amorphous Si20.5Al10.8Y4.7O64.1 | DFT (r2SCAN) (remark: a learned potential made the glass) | static dielectric constant 6.21
amorphous Zr37La36Hf27 oxynitride with 30% N | DFT (r2SCAN) (remark: a learned potential made the glass) | static dielectric constant 24.5
amorphous arsenic-tellurium-selenium (33 at.% As, 30 at.% Te and 37 at.% Se) | DFT (r2SCAN) (remark: a learned potential made the glass) | static dielectric constant 20.7
amorphous Si94Ca6 oxynitride with 50% N | DFT (r2SCAN) (remark: a learned potential made the glass) | static dielectric constant 6.48
amorphous gallium-germanium-silicon-tellurium (8 at.% Ga, 29 at.% Ge, 21 at.% Si and 42 at.% Te) | DFT (r2SCAN) (remark: a learned potential made the glass) | static dielectric constant 17.8
amorphous Zr19.3Si11.5La3O66.2 | DFT (r2SCAN) (remark: a learned potential made the glass) | static dielectric constant 14.8
amorphous IGZO (Zn:Ga:In = 70:20:10) | DFT (r2SCAN) (remark: a learned potential made the glass) | static dielectric constant 12.7
amorphous indium-tin-tellurium-selenium (11 at.% In, 7 at.% Sn, 30 at.% Te and 52 at.% Se) | DFT (r2SCAN) (remark: a learned potential made the glass) | static dielectric constant 21.6
amorphous Sn26.8In5.8Si1.7O65.7 | DFT (r2SCAN) (remark: a learned potential made the glass) | static dielectric constant 14.0
amorphous Si20.3K11.8B8.5O59.3 | DFT (r2SCAN) (remark: a learned potential made the glass) | static dielectric constant 5.53
amorphous Ta18.6Al10.9Si2.6O67.9 | DFT (r2SCAN) (remark: a learned potential made the glass) | static dielectric constant 12.0
amorphous Si38B37Na25 oxide | DFT (r2SCAN) (remark: a learned potential made the glass) | static dielectric constant 4.91
amorphous Hf24.1Si3.6Ti3.6Ta1.7O66.9 | DFT (r2SCAN) (remark: a learned potential made the glass) | static dielectric constant 16.4
amorphous Hf21.7La13.9O64.3 | DFT (r2SCAN) (remark: a learned potential made the glass) | static dielectric constant 22.8
amorphous Si19.9La12.8Ti2.8O64.5 | DFT (r2SCAN) (remark: a learned potential made the glass) | static dielectric constant 12.2
amorphous P15As5Se80 | DFT (r2SCAN) (remark: a learned potential made the glass) | static dielectric constant 10.1
amorphous P5S85Se10 | DFT (r2SCAN) (remark: a learned potential made the glass) | static dielectric constant 5.15
amorphous Hf84Lu16 oxynitride with 25% N | DFT (r2SCAN) (remark: a learned potential made the glass) | static dielectric constant 22.6
amorphous Ga10.5Si10.5W7Zn7O64.9 | DFT (r2SCAN) (remark: a learned potential made the glass) | static dielectric constant 7.18
amorphous Si37.8Al4.2O10.4N47.6 | DFT (r2SCAN) (remark: a learned potential made the glass) | static dielectric constant 8.54
amorphous germanium-selenium (16 at.% Ge and 84 at.% Se) | DFT (r2SCAN) (remark: a learned potential made the glass) | static dielectric constant 8.01
amorphous Si63Ca14Zn12Zr11 oxide | DFT (r2SCAN) (remark: a learned potential made the glass) | static dielectric constant 7.01
amorphous Si24.1Al13.6O49.9N12.5 | DFT (r2SCAN) (remark: a learned potential made the glass) | static dielectric constant 6.41
amorphous Si33.5Al4.1O40.5N21.8 | DFT (r2SCAN) (remark: a learned potential made the glass) | static dielectric constant 5.68
amorphous silicon-selenium-sulfur (26 at.% Si, 50 at.% Se and 24 at.% S) | DFT (r2SCAN) (remark: a learned potential made the glass) | static dielectric constant 5.65
amorphous Si30.3B6.2La4.5O23.6N35.4 | DFT (r2SCAN) (remark: a learned potential made the glass) | static dielectric constant 8.68
amorphous germanium-arsenic-selenium-sulfur (6 at.% Ge, 9 at.% As, 72 at.% Se and 13 at.% S) | DFT (r2SCAN) (remark: a learned potential made the glass) | static dielectric constant 8.14
amorphous La20.7Nb13.8O65.5 | DFT (r2SCAN) (remark: a learned potential made the glass) | static dielectric constant 22.1
amorphous germanium-antimony-tellurium-selenium (15 at.% Ge, 23 at.% Sb, 20 at.% Te and 42 at.% Se) | DFT (r2SCAN) (remark: a learned potential made the glass) | static dielectric constant 19.9
amorphous Si60Y40 oxide | DFT (r2SCAN) (remark: a learned potential made the glass) | static dielectric constant 9.67
amorphous Si18.8La12.7Al4.7O63.8 | DFT (r2SCAN) (remark: a learned potential made the glass) | static dielectric constant 11.3
amorphous Hf31.8Lu5.6O43.8N18.8 | DFT (r2SCAN) (remark: a learned potential made the glass) | static dielectric constant 20.8